First-principles data

Crystal & System & Theory & Remark & Minimum N–F bond length [Å] & Maximum bond distance r_max(N–F) [Å] & Interatomic distance of the N-Si bond (adsorbate to substrate) [Å] & Perpendicular height above the outermost heavy atom of the adsorbate-free substrate [Å] \\
\hline
clean β-Si3N4(0001) surface & N atom (bonded to 3 F, and to Si of the surface) of intact adsorbed NF3, adsorbed at an areal density of 0.67/nm² & r2SCAN+rVV10 & the surface is metastable, as it has a lower form; at best metastable, as a reacted form is lower & 1.34 & 1.37 & 2.16 & 1.5 \\